optB86b-vdW on r2SCAN geometries run on NbSi2 (niobium disilicide) (No. 180), Ag at the Si position (AgSi) (remark: not checked against measurements) finished: heat of solution of silver (references: bulk Ag and bulk Si) = 2.05 eV
HSE06 on r2SCAN geometries run on interstitial Ca in amorphous SiOCN containing 11% H, charge state 0, ground-state site in each structural model, averaged over models (remark: not checked against measurements; the glass is a bond-switching model) finished: formation energy with μ_Ca set to the energy of an isolated Ca atom = -3.09 eV
r2SCAN run on RuTi (Pm-3m), Zr on Ru's site (remark: not checked against measurements; may not be converged with the cell's size) finished: heat of solution of zirconium (references: bulk Zr and bulk Ru) = 3.14 eV
PBEsol on r2SCAN geometries run on PtAl2 (platinum dialuminide) (No. 225), Mo at the Pt position (MoPt) (remark: not checked against measurements) finished: heat of solution of molybdenum (references: bulk Mo and bulk Pt) = 4.44 eV
r2SCAN on r2SCAN+rVV10 geometries run on amorphous MgSiO3, one N2 molecule, at one cell's lowest site, centred 2.58 Å from the nearest atom of the undisturbed glass, closest contact N to Mg 2.44 Å (remark: not checked against measurements; a learned potential made the glass) finished: energy of solution from the gas phase (negative if energetically favourable) = 0.01 eV
r2SCAN run on AuAl2 (purple plague) (No. 225), Mn at the Al position (MnAl), chemical-potential range limited by precipitation of the pure elements or by vacancies forming spontaneously, without other compounds as competing phases (remark: not checked against measurements) finished: defect formation energy of dissolved Mn, Au-rich chemical potentials, bulk Mn reference = -0.12 eV, defect formation energy of dissolved Mn, Al-rich chemical potentials, bulk Mn reference = 0.61 eV
optB86b-vdW on r2SCAN geometries run on Ag (silver) (No. 225), Na substitutional (NaAg) (remark: not checked against measurements) finished: solution energy of Na relative to bulk Na = 0.05 eV
r2SCAN run on excess Mn atom dissolved in porous OSG (SiCOH) at two methyl groups per three Si, charge state 0, ground-state site in each structural model, averaged over models (remark: not checked against measurements; the glass is a bond-switching model) finished: solution energy relative to bulk Mn = 2.23 eV, formation energy with μ_Mn set to the energy of an isolated Mn atom = -0.99 eV